Calculated properties

With PET-OMat-S (machine-learned potential), we obtain for Ruddlesden–Popper Li2SrNb2O7 (I4/mmm, no. 139) ((001) biaxial strain, ε_∥ = +2%, ε_⊥ = 0) an E_strained − E_unstrained of 11.30 meV atom⁻¹ and an average in-plane stress (tensile positive) of 6.978 GPa. With PBE, we obtain for Pb3S2Se (P-3m1, no. 164) (uniaxial [0001] strain of +1.5%) an E_strained − E_unstrained of 0.961 meV atom⁻¹ and an applied uniaxial stress (σ > 0 for tension) of 0.777 GPa. With PBEsol, we obtain for titania (Fd-3m, no. 227) (biaxially strained by -2.25% in the (110) plane) an E_strained − E_unstrained of 6.980 meV atom⁻¹ and an average in-plane stress (tensile positive) of -1.920 GPa. Calculations on trimagnesium diantimonide (P-3m1, no. 164) ((0001) biaxial strain, ε_∥ = -2.25%, ε_⊥ = 0) with r²SCAN yield an E_strained − E_unstrained of 10.71 meV atom⁻¹ and an average in-plane stress (tensile positive) of -3.053 GPa.